Computed values

* TiNbMo2 intermetallic in Fm-3m, neutral Nb vacancy, 32-atom cell, from the pure elements: PBEsol E_form 3.93 eV
* NaMnCl3 in R-3, neutral Cl interstitial, 30-atom cell, from the pure elements: PBEsol E_form 0.20 eV
* In5Ga3As8 in P3m1, neutral As vacancy (next to 4 In), 32-atom cell, from the pure elements: r2SCAN+rVV10 (remark: doubtful: it includes the strain energy of another functional's geometry) E_form 2.58 eV
* La2TiIr4Ge3 (lanthanum titanium iridium germanide) in P-4m2, neutral Ir vacancy (site 2 of 3), 30-atom cell, from the pure elements: AM05 (remark: doubtful: it includes the strain energy of another functional's geometry) E_form 1.84 eV
* La2Ir3RhGe4 in P-4m2, neutral H interstitial, 30-atom cell, from the pure elements: r²SCAN E_form 0.44 eV
* WMoRu4Ir2 intermetallic in Amm2, neutral Mo antisite on the Ir site, 32-atom cell, from the pure elements: PBEsol E_form 1.13 eV
* Mg15Si (magnesium silicide) in P-6m2, neutral N at an interstitial site, 48-atom cell, Si-rich: LDA (remark: doubtful: it includes the strain energy of another functional's geometry) E_form -2.27 eV
* Ga4P3Sb in R3m, neutral P vacancy (site 2 of 3), 32-atom cell, from the pure elements: HSE06 (remark: doubtful: it includes the strain energy of another functional's geometry) E_form 3.58 eV
* Cu2InAlO4 in Pmma, neutral Al vacancy, 32-atom cell, from the pure elements: r²SCAN E_form 9.76 eV
* YCu4Zn2 intermetallic in I4/mmm, neutral Y antisite on the Cu site, 28-atom cell, from the pure elements: r²SCAN E_form 1.61 eV
* RuPt4Cu2Al in P4/mmm, neutral Cu vacancy (next to 8 Pt and 4 Ru), 32-atom cell, from the pure elements: MACE-MPA-0 (machine-learned potential) E_form 1.39 eV
* Mg3ScNi4 intermetallic in P4/mmm, neutral Ni vacancy (next to 8 Mg and 6 Ni), 32-atom cell, from the pure elements: PBEsol E_form 0.45 eV
* CaCuPtGe2 (calcium copper platinum germanide) in I-4m2, neutral Pt antisite on the Ge site, 25-atom cell, from the pure elements: rev-vdW-DF2 (remark: doubtful: it includes the strain energy of another functional's geometry) E_form 0.21 eV
* Zr3Ti3Au2 intermetallic in Pmm2, neutral Zr antisite on the Au site (site 1 of 2), 32-atom cell, from the pure elements: BEEF-vdW (remark: doubtful: it includes the strain energy of another functional's geometry) E_form 2.06 eV
* Sr2AgGe2 (strontium silver germanide) in C2/m, neutral interstitial Ge, 30-atom cell, from the pure elements: PBEsol E_form 1.18 eV
* CaTaNO2 in I4/mcm, neutral Ca-on-Ta antisite, 40-atom cell, from the pure elements: PET-OMAD-S (machine-learned potential) E_form 6.41 eV
* TaCo in P63/mmc, neutral Ta-on-Co antisite, 36-atom cell, Co-rich: optPBE-vdW (remark: doubtful: it includes the strain energy of another functional's geometry) E_form 1.80 eV
* InAlPSb in P3m1, neutral In vacancy, 36-atom cell, from the pure elements: LDA (remark: doubtful: it includes the strain energy of another functional's geometry) E_form 0.99 eV
* Ga5AlP5As in P3m1, neutral Ga vacancy (site 1 of 5), 48-atom cell, from the pure elements: HSE06 (remark: doubtful: it includes the strain energy of another functional's geometry) E_form 5.05 eV
* Ca6FeN5 (calcium iron nitride) in P63/mcm, neutral Cu at an interstitial site, 24-atom cell, from the pure elements: PET-OMat-S (machine-learned potential) E_form 1.12 eV
* Y8Si3Te4Se in R-3m, neutral C at an interstitial site, 32-atom cell, from the pure elements: PBEsol E_form 1.77 eV
* CuZnF5 in C2/c, neutral Zn vacancy, 28-atom cell, from the pure elements: r²SCAN (remark: not the ground state) E_form 8.75 eV
* Sc3PdCu8 intermetallic in P3m1, neutral Pd antisite on the Cu site (site 3 of 4), 36-atom cell, from the pure elements: r2SCAN+SOC (remark: doubtful: it includes the strain energy of another functional's geometry) E_form -0.79 eV
* SrPt3P (strontium platinum phosphide) in Pm, neutral P vacancy, 30-atom cell, from the pure elements: HSE06 (remark: doubtful: it includes the strain energy of another functional's geometry) E_form 2.40 eV